GeZnO2 (P4mm) by LDA -> atomic volume 14 A^3/atom
BiZnSrF (P4/nmm) by HSE06 -> atomic volume 23 A^3/atom
Al₂Mo₅C₂N (R-3m) by r2SCAN -> atomic volume 13 A^3/atom
Co₃Cr₅ (Cmmm) by MACE-MPA-0 (machine-learned potential) -> atomic volume 11 A^3/atom